Calculations on a Zn_Al center in Al₃Cu₂RhHf₃ (P31m, trigonal) (1 in 9) with HSE06 yield a DOS within ~0.4 eV of E_F of 0.498 states/eV per atom.
Calculations on Ta13W3 (Amm2) with PBEsol yield a DOS within ~0.4 eV of E_F of 1.120 states/eV per atom.
Calculations on a Cd_Ga center (site 3 of 4) in Ga₉ZnMg₂ (P4/mmm, tetragonal) (1 in 18) with HISS yield a DOS within ~0.4 eV of E_F of 0.290 states/eV per atom.
Calculations on a B_C center (site 1 of 3) in Ge₂Si₃C₃ (Pm, monoclinic) (1 in 12) with GFN1-xTB (tight binding) yield a DOS within ~0.4 eV of E_F of 0.093 states/eV per atom.
Calculations on an O_B center in τ-boride Al₃Co₂₀B₆ (1 in 6) with OFR2 yield a DOS within ~0.4 eV of E_F of 0.954 states/eV per atom, a spin polarisation in the vicinity of the Fermi level of -46.26 %, a total spin moment m_s of the cell of 20.92 Bohr magnetons and a max. atomic spin moment m_s of 1.511 Bohr magnetons.
Calculations on Pb substituting for Ga (4-fold site) in BaGa4 (I4/mmm) (1 in 20) with r2SCAN+SOC yield a DOS within ~0.4 eV of E_F of 0.245 states/eV per atom.
Calculations on Mo3Sb (Pm-3n) with SG4 yield a DOS within ~0.4 eV of E_F of 0.687 states/eV per atom, a G_Hill of 105.2 GPa, a Young's modulus E in the Hill approximation of 275.8 GPa, an elastic stiffness c11 of 423.5 GPa, an elastic stiffness c12 of 152.2 GPa and an elastic stiffness c44 of 88.69 GPa.
With rMS-RPBEl, we obtain for a Ta_Zr center (site 2 of 2) in TiZr₂HfN₄ (P3m1, trigonal) (1 in 8) a DOS within ~0.4 eV of E_F of 0.298 states/eV per atom.
With PBEsol, we obtain for a Co_Ni⁰ center (next to 4 Cu and 8 Ni) in CuNiCo (P4mm, tetragonal) (54-atom cell) a DOS within ~0.4 eV of E_F of 1.155 states/eV per atom, a spin polarisation in the vicinity of the Fermi level of -62.78 % and a max. atomic spin moment m_s of 1.730 Bohr magnetons.
With r2SCAN+D3(BJ), we obtain for a neutral vanadium-on-silicon antisite (next to 5 Si, 2 Ti and 3 V) in VTi₂Si₆ (C222, orthorhombic) (36-atom cell) a DOS within ~0.4 eV of E_F of 0.398 states/eV per atom.
With r2SCAN+D3(BJ)-ATM, we obtain for Cu2InSeS2 (Cc) a DOS within ~0.4 eV of E_F of 0.465 states/eV per atom.
Calculations on a Va_Ir⁰ center in Ga₃IrTa₂ (P6₃/mmc, hexagonal) (36-atom cell) with r²SCAN (remark: doubtful: the average over energy may be far from the value at the Fermi level itself, and can even change the other way) yield a DOS within ~0.4 eV of E_F of 0.473 states/eV per atom.
With PBEsol, we obtain for a Hg_Al center (site 2 of 3) in Al₃Cu₃Ti₂ (Pmmm, orthorhombic) (1 in 12) a DOS within ~0.4 eV of E_F of 0.766 states/eV per atom.
Calculations on In substituting for Hf (next to 3 Se and 3 Te) in Hf2SnSe4Te2 (P3m1) (1 in 8) with r2SCAN-L yield a DOS within ~0.4 eV of E_F of 0.196 states/eV per atom.
Calculations on a Zr_Nb⁰ center in NbZr₃C₂N₂ (R-3m, rhombohedral) (32-atom cell) with r²SCAN yield a DOS within ~0.4 eV of E_F of 0.297 states/eV per atom.
With SG4, we obtain for a neutral Si-on-Ta antisite (site 2 of 2) in Ta2TiSi3C6 (P3m1) (36-atom cell) a DOS within ~0.4 eV of E_F of 0.249 states/eV per atom.